Calculations on a (100)-oriented surface of monoclinic Al₅Ni₄Ru (C2/m, monoclinic) (17.8 Å film) with PBEsol yield an electronic DOS in a window of about ±0.2 eV centered on the Fermi energy of 0.440 states/eV per atom.
With PBEsol, we obtain for D022 Pd₃V (I4/mmm, tetragonal) (remark: not the ground state) an electronic DOS in a window of about ±0.2 eV centered on the Fermi energy of 0.837 states/eV per atom, an avg. Fermi velocity v_F of 2.919 10⁵ m/s, a spin polarization near the Fermi level of 21.63 % and a maximum local spin moment of 0.359 Bohr magnetons.
Calculations on a neutral Ag-site vacancy (V_Ag) (site 3 of 3) in trigonal Ag₃In₆Ni (P3m1, trigonal) (30-atom cell) with PBEsol yield an electronic DOS in a window of about ±0.4 eV centered on the Fermi energy of 0.352 states/eV per atom.
Calculations on a (010)-oriented surface of monoclinic NiRh₄Zn (C2/m, monoclinic) (3.9 Å film) with PET-OMat-S (machine-learned potential) yield a surface formation energy of 2.3 J/m^2.
With SG4, we obtain for tetragonal Ag₈Al (I4/mmm, tetragonal) (remark: doubtful: it includes the strain energy of another functional's geometry) an E_f of 0.0 eV per atom.
Calculations on a Hg dopant on an Al site (Hg_Al) in orthorhombic AgAlSe₄Sn (Imma, orthorhombic) (1 in 4) with HSE06 yield a substitutional energy of 2.9 eV.
Calculations on neutral antisite Fe on the Tl sublattice (Fe_Tl) in monoclinic Fe₃S₄Tl₂ (C2/m, monoclinic) (36-atom cell, from the pure elements) with r2SCAN (remark: doubtful: the cells may be in different spin or electronic states, so their differences needn't come from the stated change) yield a defect formation energy of -4.1 eV.
With HSE06, we obtain for a neutral Ga interstitial (Gaᵢ) in tetragonal AgAu₄Ca₂Ga₃ (P-4m2, tetragonal) (30-atom cell, from the pure elements) (remark: doubtful: it includes the strain energy of another functional's geometry) a defect formation energy of 0.9 eV.